Computed values

compound & space group & theory & remark & mean electron effective mass [electron masses] \\
\hline
AlLa$_2$O$_6$Sc & R$\bar{3}$ & PBE & doubtful & 2.65 \\
TeMoO6 & P4/mmm & LDA & - & 0.24 \\